{"compound": "CoPt2", "space_group": "I4/mmm, no. 139", "system": "+2% biaxial strain in the (001) plane, other dimensions held", "method": "MACE-MPA-0 (machine-learned potential)", "energy relative to the unstrained cell [meV/atom]": 18.78, "mean in-plane stress, positive in tension [GPa]": 9.907}
{"compound": "Hf3TiS8", "system": "atomically thin sheet", "method": "r2SCAN meta-GGA", "electron affinity [eV]": 5.6}
{"compound": "GaSe", "space_group": "Fm-3m", "method": "RPA@r2SCAN", "energy relative to the I4/mmm structure [meV/atom]": 58.93}
{"compound": "CdCu7O8", "space_group": "P3m1, no. 156", "system": "-1.5% biaxial strain in the (0001) plane", "method": "PET-OMat-S (machine-learned potential)", "energy relative to the unstrained cell [meV/atom]": 2.572, "mean in-plane stress, positive in tension [GPa]": -2.267}
{"compound": "In3CuO", "space_group": "P4/mbm", "method": "MACE-MPA-0 (machine-learned potential)", "remark": "doubtful: it relaxed to a cell whose proportions differ from the given one's by over 8%", "bulk modulus [GPa]": 98}
{"compound": "URh2Si2", "space_group": "I4/mmm", "system": "+2.4% biaxial strain in the (110) plane", "method": "optB86b-vdW", "density of states within about 0.4 eV of the Fermi level [states/eV per atom]": 1.445, "largest spin moment on one atom [μB]": 1.842, "expt.": "unstrained URh2Si2 (ThCr2Si2 type, I4/mmm): ordered moment = 2 μB (for U)"}
{"compound": "Pd2Ge3", "space_group": "P63/mmc", "method": "GGA-PBEsol", "bulk modulus [GPa]": 123}
{"compound": "MgLa2NiIn", "space_group": "P4/mmm", "system": "+1.5% shear strain between [110] and [001]", "method": "HSE06 hybrid DFT", "calculated band gap [eV]": 0.0}
{"compound": "GaScN2", "space_group": "P-3m1, no. 164", "method": "HSE06+D3", "volume [Å³/atom]": 12}
{"compound": "Sr2HgAsSb", "space_group": "Cmc21", "system": "+0.5% biaxial strain in the (001) plane", "method": "HSE06 hybrid DFT", "calculated smallest direct gap [eV]": 0.456, "energy relative to the unstrained cell [meV/atom]": 0.366, "mean in-plane stress, positive in tension [GPa]": 0.417}
{"compound": "Mn2Rh3Bi", "space_group": "P-3m1, no. 164", "method": "PET-OMat-S (machine-learned potential)", "shear modulus (Hill average) [GPa]": 37.54, "Young's modulus (Hill average) [GPa]": 103.8, "elastic constant C11 [GPa]": 225.2, "elastic constant C12 [GPa]": 112.9, "elastic constant C13 [GPa]": 110.8, "elastic constant C33 [GPa]": 210.5}
{"compound": "copper(II) metavanadate", "space_group": "P-1, no. 2", "system": "-1.6% biaxial strain in the (001) plane", "method": "r2SCAN meta-GGA", "volume [Å³/atom]": 12}